Simulation summary

We ran HSE06 on neutral Pt on the Zn site (Pt_{Zn}) in HfRhPtZn (I-4m2) (32-atom supercell) and found that its density of states within about 0.4 eV of the Fermi energy is 0.247 states/eV per atom.

When the (010) surface of TlCNS (Pbcm) (6.7-Å-thick slab) is calculated with HSE06, the calculated E_gap is 3.18 eV.

When YLuH2O2S2 (Pm) is calculated with LAK, the CBM effective mass is 1.28 mₑ.

We ran PET-OMat-S (machine-learned potential) on LaSnSe (P4/nmm) and found that its heat of formation is -1.36 eV/atom.

When the (110) surface of Ti2Mo2Ru (I4/mmm) (6.5-Å-thick slab) is calculated with r2SCAN, the density of states within about 0.2 eV of the Fermi energy is 0.809 states/eV per atom.

We ran r2SCAN on a (101) film of Ag6Al (about 9 Å thick ({771} on the underlying cubic axes), with Zn for the outermost Ag) and found that its calculated E_gap is 0.00 eV.

When the (110) surface of IrCo4Al5 (P4/mmm) (6.1-Å-thick slab) is calculated with PBEsol, the surface energy γ is 2.40 J m-2.

We ran r2SCAN+D3(BJ) on Y4SiSbTe2 (P2/m) and found that its density of states within about 0.4 eV of the Fermi energy is 0.277 states/eV per atom.

When the (11-20) surface of Hf6CN2 (P-31m) (11.1-Å-thick slab) is calculated with HISS (remark: doubtful: it includes the strain energy of another functional's geometry), the surface energy γ is 2.77 J m-2.

We ran HSE06+D3(BJ) on a two-dimensional (2D) nanosheet of GeSeTe (P3m1) (3L) and found that its calculated E_gap is 0.00 eV.

When the (110) surface of Bi2OSF2 (Pmc21) (6.9-Å-thick slab) is calculated with LDA (remark: doubtful: it includes the strain energy of another functional's geometry), the surface energy γ is 0.47 J m-2.

We ran SevenNet-0 (machine-learned potential) on Co6CuAg (Pmm2) and found that its heat of formation is 0.22 eV/atom.